Calculated properties

Task: estimate the r²SCAN result for Hf5Co2Au in I4/mcm, No. 140.
Answer: states at the Fermi level 0.83 per eV per atom

Q: What does r²SCAN give for Ti5Si2As2 in Cmce, No. 64?
A: The states at the Fermi level is 0.34 per eV per atom.

Task: estimate the r²SCAN result for Ca3Ni3Ge in Cmcm, No. 63.
Answer: states at the Fermi level 0.73 per eV per atom

Q: What does r²SCAN give for SrCu4Ag in Cmmm, No. 65?
A: The states at the Fermi level is 0.41 per eV per atom.

Task: estimate the r²SCAN result for Nb4InSiC2 in P-6m2, No. 187.
Answer: states at the Fermi level 0.39 per eV per atom

Q: What does r²SCAN give for Y3MgRhIr2Zn2 in Amm2, No. 38?
A: The states at the Fermi level is 0.48 per eV per atom.

Task: estimate the r²SCAN result for Ca2In17 in R-3m, No. 166.
Answer: states at the Fermi level 0.38 per eV per atom

Task: estimate the r²SCAN result for CaNiGa in P4/nmm, No. 129.
Answer: states at the Fermi level 0.72 per eV per atom

Task: estimate the r²SCAN+rVV10 result for Ba2SrGaO in P4/mmm, No. 123.
Answer: states at the Fermi level 0.33 per eV per atom

Task: estimate the r²SCAN result for WAlGe in P3212, No. 153.
Answer: states at the Fermi level 0.58 per eV per atom

Task: estimate the r²SCAN result for La4Pt2Ag5 in P2/m, No. 10.
Answer: states at the Fermi level 0.64 per eV per atom

Q: What does r²SCAN give for ScTiRh4Al2 in P4/mmm, No. 123?
A: The states at the Fermi level is 0.48 per eV per atom.